Within r2SCAN+rVV10, LaBaTe2 (space group P63/mmc) is found to have an average Bader volume per Ba atom of 30.7 Å^3, an average Bader volume per La atom of 25.0 Å^3 and an average Bader volume per Te atom of 47.5 Å^3.
Within DFT (r2SCAN), Rh2MnY (space group Fm-3m) is found to have an average Bader volume per Y atom of 13.1 Å^3, an average Bader volume per Mn atom of 12.8 Å^3 and an average Bader volume per Rh atom of 20.9 Å^3.
V2ScO6 (space group Cm) was studied in r2SCAN+U, where its average Bader volume per Sc atom equals 8.9 Å^3, its average Bader volume per V atom equals 6.7 Å^3 and its average Bader volume per O atom equals 13.1 Å^3.
Hf2ON2 (space group C2/c) was studied in DFT (r2SCAN), where its average Bader volume per Hf atom equals 10.7 Å^3, its average Bader volume per O atom equals 12.9 Å^3 and its average Bader volume per N atom equals 14.2 Å^3.
CsNiUS3 (space group Cmcm) was studied in r2SCAN+rVV10, where its average Bader volume per Cs atom equals 35.3 Å^3, its average Bader volume per Ni atom equals 13.0 Å^3, its average Bader volume per U atom equals 18.8 Å^3 and its average Bader volume per S atom equals 27.8 Å^3.
Within DFT (r2SCAN), In5RhYb (space group P4/mmm) is found to have an average Bader volume per Yb atom of 16.9 Å^3, an average Bader volume per Rh atom of 21.6 Å^3 and an average Bader volume per In atom of 24.1 Å^3.
OsK3Br2F6 (space group C2/m) was studied in DFT (r2SCAN), where its average Bader volume per K atom equals 22.0 Å^3, its average Bader volume per Os atom equals 10.6 Å^3, its average Bader volume per Br atom equals 46.7 Å^3 and its average Bader volume per F atom equals 17.1 Å^3.
Within r2SCAN+rVV10, Bi2Sr4Sb (space group I-42d) is found to have an average Bader volume per Sr atom of 21.9 Å^3, an average Bader volume per Bi atom of 55.8 Å^3 and an average Bader volume per Sb atom of 54.7 Å^3.
Within DFT (r2SCAN), Ti4SnC2S (space group P-6m2) is found to have an average Bader volume per Ti atom of 9.3 Å^3, an average Bader volume per Sn atom of 26.1 Å^3, an average Bader volume per C atom of 13.7 Å^3 and an average Bader volume per S atom of 18.7 Å^3.
Within r2SCAN+rVV10, Cd2AgNaCl6 (space group C2/c) is found to have an average Bader volume per Na atom of 9.2 Å^3, an average Bader volume per Ag atom of 19.2 Å^3, an average Bader volume per Cd atom of 19.8 Å^3 and an average Bader volume per Cl atom of 31.5 Å^3.
NpLuO3 (space group Pnma) was studied in r2SCAN+U, where its average Bader volume per Lu atom equals 11.4 Å^3, its average Bader volume per Np atom equals 18.9 Å^3 and its average Bader volume per O atom equals 13.7 Å^3.
Within r2SCAN+rVV10, C18H10Br2N2O4 (space group P21/c) is found to have an average Bader volume per C atom of 9.3 Å^3, an average Bader volume per H atom of 5.2 Å^3, an average Bader volume per O atom of 17.2 Å^3, an average Bader volume per N atom of 14.3 Å^3 and an average Bader volume per Br atom of 30.7 Å^3.
Within r2SCAN+U, PuRb2O2Cl4 (space group C2/m) is found to have an average Bader volume per Rb atom of 28.6 Å^3, an average Bader volume per Pu atom of 15.8 Å^3, an average Bader volume per O atom of 18.9 Å^3 and an average Bader volume per Cl atom of 33.6 Å^3.
Mo2RuS4 (space group P-1) was studied in DFT (r2SCAN), where its average Bader volume per Ru atom equals 13.5 Å^3, its average Bader volume per Mo atom equals 12.6 Å^3 and its average Bader volume per S atom equals 24.5 Å^3.
Within r2SCAN+rVV10, C26H36N2O2 (space group P-1) is found to have an average Bader volume per C atom of 9.0 Å^3, an average Bader volume per H atom of 6.3 Å^3, an average Bader volume per O atom of 16.1 Å^3 and an average Bader volume per N atom of 9.5 Å^3.
Zr3HfBN3 (space group Pm-3m) was studied in DFT (r2SCAN), where its average Bader volume per Hf atom equals 11.7 Å^3, its average Bader volume per Zr atom equals 11.7 Å^3, its average Bader volume per B atom equals 14.4 Å^3 and its average Bader volume per N atom equals 12.9 Å^3.